Simulation summary

ZnInVF6(1 0 0) surface in C2, no. 5, terminated by a half layer of F, with a half layer of F and F beneath by r2SCAN+U => out-of-plane displacement of outer fluorine atoms (positive away from the slab centre) -0.29 Å